DFT results

La3Zn4Sn4 (C2/m) / r2SCAN meta-GGA / number of electrons in occupied 5s states per Sn atom 1.5 / mean energy of the filled tin 5s states measured from the Fermi level -7.85 eV / number of electrons in occupied 5p states per Sn atom 3.3 / mean energy of the filled tin 5p states measured from the Fermi level -2.69 eV
BaAu4SnSb2 (P4/mmm) / r2SCAN+rVV10 / CIELAB lightness 82 / CIELAB a* (+ red, − green) 1 / color parameter b* 0.00 / C*_ab 1
La1 Pd2 Sn1 (Pnma) / r2SCAN meta-GGA / worst-axis resistivity scaling figure of merit ρ_0 × λ 76.0 ×10⁻¹⁶ Ω m²
Ag6 La1 Sn6 (Immm) / r2SCAN meta-GGA / absorption cross section per unit volume of a small sphere in water from 400 to 700 nm 13 μm²/μm³ / absorption cross section per unit volume of a small sphere in water from 700 to 1350 nm 3.6 μm²/μm³